Within detailed balance with unit sticking on RPBE//rev-vdW-DF2, CH$_{3}$Br on Mo(321) (remark: the same calculation in rev-vdW-DF2 missed its lab check on binding energies) is found to have a log10 of the desorption rate constant in s⁻¹ at 200 °C of 11.1, a log10 of the desorption rate constant in s⁻¹ at 300 °C of 11.7 and a log10 of the desorption rate constant in s⁻¹ at 400 °C of 12.1.
SiH$_{3}$F on the Co/Si-terminated (100) surface of CoSi was studied in detailed balance with unit sticking on optB88-vdW//rev-vdW-DF2 (remark: the same calculation in rev-vdW-DF2 missed its lab check on binding energies; some starts fell apart, so it may be short-lived), where its log10 of the desorption rate constant in s⁻¹ at 200 °C equals 4.7, its log10 of the desorption rate constant in s⁻¹ at 300 °C equals 6.6 and its log10 of the desorption rate constant in s⁻¹ at 400 °C equals 7.9.
AlBr on the Al/Sc-terminated (111) surface of Al$_{3}$Sc was studied in detailed balance with unit sticking on rev-vdW-DF2 (remark: this method missed its lab check on binding energies), where its log10 of the desorption rate constant in s⁻¹ at 200 °C equals -5.0, its log10 of the desorption rate constant in s⁻¹ at 300 °C equals -1.3 and its log10 of the desorption rate constant in s⁻¹ at 400 °C equals 1.2.
Within detailed balance with unit sticking on RPBE//rev-vdW-DF2, CH3NH2 adsorbed on N-terminated ε-TaN(10-11) (remark: the same calculation in rev-vdW-DF2 missed its lab check on binding energies) is found to have a log10 of the desorption rate constant in s⁻¹ at 200 °C of 4.2, a log10 of the desorption rate constant in s⁻¹ at 300 °C of 6.3 and a log10 of the desorption rate constant in s⁻¹ at 400 °C of 7.7.